{"formula": "CoNi2Ge6", "sg": "I4/mmm", "case": "-0.5% biaxial strain in the (001) plane", "xc": "PBE", "out-of-plane strain ε_⊥ for the (001) orientation [%]": 0.602}
{"formula": "LiBaScTeO6", "sg": "F-43m", "xc": "SevenNet-l3i5 (machine-learned potential)", "remark": "without LO-TO splitting", "highest-frequency Γ mode without LO–TO splitting [cm-1]": 717}
{"formula": "zirconium tungsten silicide (ZrWSi)", "sg": "P3m1", "xc": "SCAN", "formation energy from the elements [eV/atom]": 0.08}
{"formula": "WMoSeTe2S", "sg": "P3m1", "xc": "LDA", "remark": "doubtful", "electron effective mass m* [m₀]": 0.54}